DFT results

Within r2SCAN meta-GGA, Rh impurity in hafnium carbide (HfC) in Fm-3m (element-rich limits at μi = μi(pure element) or where a vacancy formation energy reaches zero, other compounds neglected) (remark: this method missed its lab check) is found to have an activation energy for C-vacancy-mediated diffusion at equilibrium under Hf-rich conditions, referenced to the most stable site of 3.01 eV and an equilibrium Ea for C-vacancy-assisted diffusion from the ground-state site, C-rich of 7.07 eV.